Computed values

- Ru at the Σ9 (111)/(-1-15)[1-10] asymmetric tilt grain boundary in fcc Cu, solute coverage 1.0 atoms/nm²: DFT-r2SCAN (remark: this method missed its lab check; a lower structure may exist) minimum segregation energy over all sites, relative to the most stable bulk Cu site (negative if bound) -0.15 eV